CaGe2PdPt (Cmme), In at the Ge position (5-fold site), substituted fraction x = 1/12 by r²SCAN → substitutional energy 0.28 eV